According to DFT-r2SCAN, AlInSn2Sr3 (Imm2) has a CIELAB lightness L* of 74, an a* of -2, a CIE 1976 b* coordinate of -3 and a colour coordinate C* (CIELAB) of 3.
At the DFT-r2SCAN level, Ir6Si4Y (P-6m2) shows a CIELAB lightness L* of 75, an a* of 0.00, a CIE 1976 b* coordinate of 4 and a colour coordinate C* (CIELAB) of 4.